DFT results

compound & case & method & weight of Mn-centered 3d orbitals in the vertical-ionization hole orbital [%] & weight of Mn-centered 4s orbitals in the vertical-ionization hole orbital [%] & weight of F-centered 2p orbitals in the vertical-ionization hole orbital [%] & root-mean-square (RMS) radius of the orbital from which the electron is removed in vertical ionization [Å] \\
\hline
gaseous MnF2 & name: manganese difluoride & ωB97M-V//ωB97X-D3(BJ) & 51 & 27 & 20 & 1.3 \\